Formula	Symmetry	Method	Mean distance from the Cu site to its 5 nearest neighbours [Å]
Cu2MoO4	#15	r2SCAN	2.300
Cu2HfZr2S8	#12	PBEsol	2.358